DFT results

amorphous La0.6Hf0.4O1.7 on Si3Ge was studied in dielectric-dependent PBE0 (remark: a learned potential made the glass; this method failed its lab check), where its calculated insulator gap equals 5.669 eV. Within dielectric-dependent PBE0, the a-Si₂Ta₂O₉/monolayer MoS₂ heterojunction (remark: a learned potential made the glass; this method failed its lab check) is found to have a calculated insulator gap of 6.758 eV.